Simulation summary

| formula | symmetry | method | frequency of the lowest Γ-point optical mode (negative values denote imaginary frequencies) [cm-1] |
|---|---|---|---|
| Nb2Pt | I4/mcm | DFT (PBEsol) | 89.87 |